r2SCAN with HSE06 band edges gives a PdCu3 contact on GaP(110) (remark: this method failed its lab check) a Schottky barrier height for electrons of 1.22 eV and a Schottky barrier height for holes of 1.01 eV. r2SCAN+rVV10 with HSE06 band edges predicts that the interface between Zn(0001) and Ga2O3(010) (β-gallia structure) has a Schottky barrier height for electrons of 1.12 eV. r2SCAN+rVV10 with HSE06 band edges predicts that cubic Ag(111) deposited on rhombohedral RbDyO2(10-14) (remark: this method failed a lab check: a barrier's change between two metals on one substrate; 4f levels left out) has a Schottky barrier height for electrons of 2.66 eV and a Schottky barrier height for holes of 2.37 eV. r2SCAN+rVV10 with HSE06 band edges predicts that orthorhombic ZrSi2(010) deposited on tetragonal ZrO2(001) (remark: this method failed a lab check: a barrier's change between two metals on one substrate) has a Schottky barrier height for electrons of 0.52 eV and a Schottky barrier height for holes of 5.17 eV. r2SCAN+rVV10 with HSE06 band edges predicts that P6322 Ni3N(10-11) on I4/mcm RbN3(112) (remark: this method failed a lab check: a barrier's change between two metals on one substrate) has a Schottky barrier height for electrons of 2.86 eV and a Schottky barrier height for holes of 2.70 eV. r2SCAN+rVV10 with HSE06 band edges predicts that tetragonal ZrH2(101) deposited on hexagonal LiNbO2(0001) (remark: this method failed a lab check: a barrier's change between two metals on one substrate) has a Schottky barrier height for electrons of 2.19 eV and a Schottky barrier height for holes of 0.17 eV. r2SCAN+rVV10 with HSE06 band edges gives the interface between Al(111) and Ta3N5(110) (pseudobrookite structure) a Schottky barrier height for electrons of 0.23 eV. r2SCAN with HSE06 band edges gives a CoSi2 contact on GaSb(001) (remark: this method failed a lab check: a barrier's change between two contacts on one III–V crystal; this method failed a lab check: a barrier's change between two nitrides or other such compounds on Si or Ge) a Schottky barrier height for electrons of 0.39 eV and a Schottky barrier height for holes of 0.15 eV. r2SCAN with HSE06 band edges gives a MoN contact on ZnO(0001) (remark: this method failed its lab check) a Schottky barrier height for electrons of -0.42 eV and a Schottky barrier height for holes of 2.92 eV. r2SCAN with HSE06 band edges gives a PtIn2 contact on SiGe(110) (remark: this method failed its lab check) a Schottky barrier height for electrons of 0.78 eV and a Schottky barrier height for holes of 0.25 eV. r2SCAN+rVV10 with HSE06 band edges predicts that Ir(111) on Al2O3(0001) (corundum structure) has a Schottky barrier height for electrons of 6.07 eV. r2SCAN with hybrid band edges gives a-Zr0.9Si0.1O2 in contact with Ga2AsP (remark: a learned potential made the glass; this method failed its lab check) a conduction-edge offset (Zr0.9Si0.1O2 relative to Ga2AsP) of 1.263 eV and a valence-edge offset (barrier for holes) of 2.621 eV. r2SCAN with HSE06 band edges gives a WGe2 contact on AlN(0001) (remark: this method failed its lab check) a Schottky barrier height for electrons of 3.12 eV and a Schottky barrier height for holes of 2.49 eV. r2SCAN with HSE06 band edges gives HfSi2 on Si(111), with segregated F (remark: this method failed its lab check) a Schottky barrier height for electrons of 0.51 eV and a Schottky barrier height for holes of 0.61 eV. r2SCAN with hybrid band edges gives a-Ta0.8Hf0.2O2.4 in contact with 1L-WSe2 (remark: a learned potential made the glass; this method failed its lab check) a conduction-edge offset (Ta0.8Hf0.2O2.4 relative to WSe2) of 0.631 eV and a valence-edge offset (barrier for holes) of 3.361 eV. r2SCAN with HSE06 band edges gives a ZrFe2 contact on 3C-SiC(001) (remark: this method failed its lab check) a Schottky barrier height for electrons of 0.54 eV and a Schottky barrier height for holes of 1.68 eV. r2SCAN with HSE06 band edges predicts that a Ru2Si contact on AlSb(001) (remark: this method failed a lab check: a barrier's change between two contacts on one III–V crystal; this method failed a lab check: a barrier's change between two nitrides or other such compounds on Si or Ge) has a Schottky barrier height for electrons of 0.91 eV and a Schottky barrier height for holes of 0.66 eV. r2SCAN with HSE06 band edges gives a V3Si contact on Si(001), with Er segregated at the interface (remark: this method failed its lab check; 4f levels left out) a Schottky barrier height for electrons of 0.32 eV and a Schottky barrier height for holes of 0.80 eV. r2SCAN+rVV10 with HSE06 band edges gives the interface between Ni(111) and PbF2(110) (fluorite structure) a Schottky barrier height for electrons of 2.40 eV. r2SCAN with HSE06 band edges predicts that La4Rh3 on β-Ga2O3(001) (remark: this method failed its lab check) has a Schottky barrier height for electrons of 0.11 eV and a Schottky barrier height for holes of 4.08 eV. r2SCAN with HSE06 band edges gives a Zr2Cu contact on Ge(001) (remark: this method failed its lab check) a Schottky barrier height for electrons of 0.56 eV and a Schottky barrier height for holes of 0.09 eV. r2SCAN gives F as an interstitial at the interface of C54-TiSi2(311) on Si(111) (1.3×10¹⁴ per cm²) (remark: another sort of site lies lower; an idealized interface; this method failed its lab check) an n-type Schottky barrier height of 0.30 eV and a φB,p of 0.48 eV. As measured, CoGa on GaAs has a Schottky barrier for electrons of 0.76 eV (n-type). r2SCAN with HSE06 band edges gives a CoGa contact on GaAs(001) (remark: this method failed a lab check: a barrier's change between two contacts on one III–V crystal; this method failed a lab check: a barrier's change between two nitrides or other such compounds on Si or Ge) a Schottky barrier height for electrons of 0.65 eV and a Schottky barrier height for holes of 0.57 eV. r2SCAN with HSE06 band edges gives a Pd2Ga contact on 6H-SiC(000-1) (remark: this method failed its lab check) a Schottky barrier height for electrons of 1.03 eV and a Schottky barrier height for holes of 1.88 eV.